Calculated properties

Formula, Space group, Theory, Remark, Mixing energy relative to TaVSi and TiVSi in the P4/nmm structure [meV per atom]
TaTiV2Si2, "P4mm, no. 99", MS1, doubtful: it includes the strain energy of another functional's geometry, -18.19